First-principles data

crystal; space group; method; mean Fermi velocity [10⁵ m/s]
AuAlO2; P3m1; PBE+D3(BJ); 1.475